HSE06 on r2SCAN geometries gives an In atom (bonded to 6 O; 2.95 Å from the defect) at an O vacancy holding one H (charge -1; as H on metal; the missing O was bonded to 2 In and 1 Ga; nearest metals Ga at 2.1 Å, Ga at 2.3 Å, In at 2.6 Å, In at 2.8 Å and In at 3.5 Å) in amorphous InGaZnO4 (remark: such values missed their lab check, which had only other elements; a learned potential made the glass; it may ionize in a larger cell; metals trap two of the electrons, and in HSE06 such forms are almost never as stable as charge +1) a C_Q(¹¹⁵In) of 182 MHz.